Simulation summary

* α-cristobalite SiO2(101) slab with single (Q3) silanols at a coverage of 4.9 nm⁻², C atom (bonded to H, 2 C and Sc; C-C 1.42 Å, C-Sc 2.46 Å; one of 8 alike) of intact adsorbed Sc(MeCp)3, coverage 0.61 per nm²: r2SCAN+rVV10 (remark: partly dissociated, with a bond stretched by over 18%) bond length C-H 1.08 Å, height above the adsorbate-free surface's top heavy atom 4.4 Å
* Ge(100)-(2×1) with every dimer capped by one OH and one H, the OH groups aligned on one side of the row, C atom (in C2H5; bonded to 2 H and C, and to Ge of the surface) of reacted ZnEt2 (split into C2H6OZn (with OH from the slab, on O) and C2H5 (on Ge)), coverage 0.78 per nm²: r2SCAN+rVV10 (remark: other products may be lower) bond length C-H 1.09 Å, bond length C-C 1.52 Å, bond length C-Ge (to the surface) 1.98 Å, height above the adsorbate-free surface's top heavy atom 0.4 Å